Calculations on Th₄N₅ (thorium nitride) in R3m (no spin) with r2SCAN+D4 yield a cell volume per atom of 17.3 Å³ per atom.
Calculations on CoMn₂Rh₃O₈ (cobalt manganese rhodium oxide) in R3̄m with r2SCAN meta-GGA yield a formation energy per atom of -1.32 eV per atom.
With HSE06 hybrid DFT, we obtain for ZnGa₂TiN₄ (zinc gallium titanium nitride) in Pmn2₁ a calculated smallest direct gap of 4.37 eV, a calculated band gap including spin-orbit coupling of 4.02 eV, a D_calc of 5.48 g/cm3 and an energy relative to the most stable decomposition products of 27 meV/atom.
With r2SCAN+rVV10, we obtain for NaHf5Ge5Sb5 in P4/nmm a magnetization M of 0.00 Bohr magnetons per atom.
With r2SCAN meta-GGA, we obtain for bismuth orthoborate in P2₁/c a self-trapping energy E_ST for electrons of 0.66 eV, an electron polaron level below the CBM of 2.48 eV and a depth of the self-trapped electron level on Bi of 2.48 eV.
Calculations on NaBa₂TcO₆ (sodium barium technetium oxide) in Fm3̄m with vdW-DF-cx yield a formation energy per atom of -2.29 eV per atom.
Calculations on W₈TcSi (tungsten technetium silicide) in P4/nmm with r2SCAN meta-GGA yield a shear modulus μ of 162 GPa and an elastic modulus (E) of 413 GPa.
With r2SCAN+rVV10, we obtain for Pa₂CCl in R3̄m a shear modulus μ of 72 GPa and an elastic modulus (E) of 178 GPa.
With r2SCAN meta-GGA, we obtain for a (010) slab of Ba₄CuNiTi₂O₁₂ in Cm (on: anion) an adsorption energy of atomic hydrogen on a surface anion of -2.53 eV.
With r2SCAN meta-GGA, we obtain for Na₂CaTaAs₃ (sodium calcium tantalum arsenide) in Pnma a magnetization M of 0.00 Bohr magnetons per atom.
Calculations on Ti₅Si₃Te in P2₁/c with r2SCAN meta-GGA yield an area-averaged γ of the equilibrium crystal shape (ECS) of 0.57 J/m², a fraction of the Wulff shape covered by the predominant {hkl} family of 77 %, an ECS flatness of 6.03, an elongation of the Wulff shape of 1.03, a sphericity Ψ of the equilibrium particle shape of 0.55 and a formation energy of a 5 nm nanoparticle of -0.669 eV per atom.
With r2SCAN+rVV10, we obtain for Ta₄₉As₆Se₁₇ in Pm a formation energy per atom of -0.48 eV per atom.